- tetragonal Au₅Ag intermetallic (No. 123), point defect Nᵢ×, Ag-rich limit, 24-atom supercell: DFT-HSE06 (remark: doubtful: it includes the strain energy of another functional's geometry) formation energy 4.67 eV
- InGa3Al4Se8 (P3m1), neutral Ga-on-Se antisite (site 5 of 8), 48-atom cell, from the pure elements: GAM (remark: doubtful: it includes the strain energy of another functional's geometry) formation energy 3.03 eV
- rhombohedral MgSc₂Pd₄Sn intermetallic (No. 166), point defect Va_Sn×, 32-atom supercell, elemental reference states: PET-OMat-S (machine-learned potential) formation energy 2.44 eV
- orthorhombic ordered In₀.₇₅Al₀.₂₅N (No. 38), point defect Oᵢ×, 32-atom supercell, elemental reference states: DFT-PBEsol formation energy -0.39 eV
- La2Ni2Sn (P4/mbm), neutral Ni vacancy, 30-atom cell, from the pure elements: PET-OMat-S (machine-learned potential) formation energy 0.31 eV
- MoPd2Ge3 (Pmc21), neutral Mo-on-Ge antisite (next to 2 Ge, 1 Mo and 5 Pd), 24-atom cell, from the pure elements: PET-MAD-S 1.6 (machine-learned potential) formation energy 2.54 eV
- rhombohedral ordered ScTe₀.₅S₀.₅ (No. 160), point defect S_Te×, 28-atom supercell, elemental reference states: DFT (LDA) (remark: doubtful: it includes the strain energy of another functional's geometry) formation energy -0.83 eV
- trigonal Hf₂NiCu₃Ga₂ intermetallic (No. 156), point defect Cu_Ga× (next to 6 Cu), 32-atom supercell, elemental reference states: rev-vdW-DF2 (remark: doubtful: it includes the strain energy of another functional's geometry) formation energy 0.88 eV
- InGaAlSb3 (Cm), neutral Sb vacancy (next to 1 Al, 1 Ga and 2 In), 36-atom cell, from the pure elements: DFT-r2SCAN (remark: doubtful) formation energy 2.73 eV
- monoclinic Hg₆SeTe₅ (No. 3), point defect Te_Hg× (site 2 of 4), 24-atom supercell, elemental reference states: DFT-HSE06 (remark: doubtful: it includes the strain energy of another functional's geometry) formation energy 1.83 eV
- tetragonal La₂CaSbN (No. 123), point defect Va_La×, 30-atom supercell, elemental reference states: DFT (LDA) (remark: doubtful: it includes the strain energy of another functional's geometry) formation energy 1.01 eV
- rhombohedral titanium silicide Ti₅Si (No. 155), point defect Va_Si×, Ti-rich limit, 24-atom supercell: DFT-r2SCAN formation energy 2.52 eV
- monoclinic potassium manganese trichloride (KMnCl₃) (No. 11), point defect Fᵢ×, 30-atom supercell, elemental reference states: DFT-PBEsol (remark: not the ground state) formation energy -2.70 eV
- HfPo (P63/mmc), neutral Po vacancy, 36-atom cell, Hf-rich: PET-MAD-S 1.6 (machine-learned potential) formation energy 0.35 eV
- Ga2Al2NP3 (R3m), neutral P vacancy (next to 3 Al and 1 Ga), 32-atom cell, from the pure elements: DFT-r2SCAN formation energy 3.76 eV
- orthorhombic ordered In₀.₈₇₅Ga₀.₁₂₅P (No. 42), point defect P_In× (site 2 of 3), 32-atom supercell, elemental reference states: DFT-r2SCAN formation energy 2.76 eV
- trigonal dizirconium carbide (Zr₂C) (No. 164), point defect Va_C×, C-rich limit, 27-atom supercell: r2SCAN+SOC formation energy 2.86 eV
- orthorhombic scandium gallium oxide Sc₃GaO₆ (No. 36), point defect Va_O× (site 1 of 4), 40-atom supercell, elemental reference states: DFT-PBEsol formation energy 4.52 eV
- cubic indium cobalt antimonide InCoSb (No. 216), point defect Inᵢ×, 24-atom supercell, elemental reference states: MS0 (remark: doubtful: it includes the strain energy of another functional's geometry) formation energy 2.62 eV
- BaRhBiO6 (P312), neutral O vacancy, 27-atom cell, from the pure elements: r2SCAN+rVV10 formation energy 1.60 eV
- RbKCaH4 (I4mm), neutral Ca vacancy, 35-atom cell, from the pure elements: DFT-HSE06 (remark: doubtful: it includes the strain energy of another functional's geometry) formation energy 7.40 eV
- orthorhombic Ba₄Ni intermetallic (No. 43), point defect Hᵢ×, Ni-rich limit, 30-atom supercell: DFT-r2SCAN formation energy -0.71 eV
- cubic ordered Hf₀.₅Zr₀.₅Ni₂ (No. 216), point defect Va_Hf×, 24-atom supercell, elemental reference states: rev-vdW-DF2 (remark: doubtful: it includes the strain energy of another functional's geometry) formation energy 0.75 eV
- cubic hafnium rhodium carbide Hf₂Rh₆C (No. 225), point defect Hᵢ×, 36-atom supercell, elemental reference states: MACE-MPA-0 (machine-learned potential) formation energy 0.28 eV